We ran DFT-r2SCAN on intermetallic Co2AgZn9 (P4/mmm) and found that its DOS at the Fermi level is 0.27 per eV per atom.
We ran DFT-r2SCAN on Eu3O4Br (Cmcm) and found that its Pugh ratio (K/G) is 2.81, its longitudinal acoustic velocity is 4.60 km/s, its transverse sound velocity is 2.26 km/s, its vm is 2.54 km/s, its Debye characteristic temperature is 286 K and its minimum lattice thermal conductivity is 0.73 W m-1 K-1.
When AgPF6 (R-3) is calculated with DFT-r2SCAN, the mean atomic volume is 12.8 Å³ per atom.
When the scandium nickel antimonide Sc6Ni2Sb (Immm) is calculated with DFT-r2SCAN, the plasma frequency ωp is 1.40 eV, the root-mean-square Fermi velocity is 1.46 ×10⁵ m/s, the interconnect figure of merit ρλ is 40.7 ×10⁻¹⁶ Ω m², the smallest principal plasma frequency is 1.26 eV, the largest principal plasma frequency is 1.52 eV and the best-axis ρλ is 36.8 ×10⁻¹⁶ Ω m².
When the calcium copper phosphide CaCu8P4 (I4/m) is calculated with DFT-r2SCAN, the reflectivity at 450 nm is 45 %, the reflectivity at 550 nm is 44 %, the reflectivity at 633 nm is 41 % and the reflectivity at 650 nm is 40 %.
We ran DFT-r2SCAN on the rubidium gadolinium silver sulfide Rb2Gd4Ag4S9 (C2/m) and found that its formation energy from the elements is -1.56 eV atom⁻¹.
When K2NpO2Br4 (C2/m) is calculated with r²SCAN+U, the magnetic moment per atom is 0.00 μB per atom.
We ran r²SCAN+rVV10 on RbSr2USe5 (Immm) and found that its energy above the ground-state hull is 87 meV per atom, its E_coh per atom is 4.48 eV atom⁻¹, its density ρ is 4.94 g/cm^3 and its formation energy with SOC is -1.796 eV atom⁻¹.
When intermetallic Mg6AgGa (I4/mmm) is calculated with DFT-r2SCAN, the theoretical energy gap is 0.00 eV.
We ran DFT-r2SCAN on intermetallic LaYSn6 (P4/mmm) and found that its maximum ρλ over the transport axes is 11.2 ×10⁻¹⁶ Ω m².
We ran r²SCAN+U+rVV10 on Cr(BF4)2 (C2/m) and found that its mean atomic volume is 11.3 Å³ per atom.
We ran DFT-r2SCAN on intermetallic Ti2Ni4GaAl (P4/mmm) and found that its electric field gradient Vzz at Ni is 0.03 ×10²¹ V/m², its electric field gradient Vzz at Ga is 0.18 ×10²¹ V/m², its (Vxx − Vyy)/Vzz at the Ga site is 0.00, its Ga quadrupolar coupling constant CQ (absolute value) is 0.738 MHz, its maximum gallium nuclear quadrupole resonance (NQR) frequency is 0.369 MHz and its electric field gradient Vzz at Al is -0.05 ×10²¹ V/m².
We ran DFT-r2SCAN on intermetallic MgPd6Pt5 (Cmmm) and found that its unscreened Drude plasma frequency ħω_p is 4.65 eV, its lowest of the three principal unscreened plasma energies is 4.16 eV, its lowest bulk plasmon energy is 22.32 eV, its plasmonic quality factor −ε1/ε2 at 633 nm is 0.98, its solar absorptance of an opaque sample is 24 % and its fraction of daylight transmitted by a 10-nm-thick film is 22 %.
When EuCO2Cl (C2/m) is calculated with DFT-HSE06, the theoretical energy gap is 1.09 eV.
When Ti6GeC3 (P21/m) is calculated with DFT-r2SCAN, the mean atomic volume is 13.1 Å³ per atom.
When intermetallic Sc4CuZn2Ga (R-3m) is calculated with DFT-r2SCAN, the B0 is 86 GPa.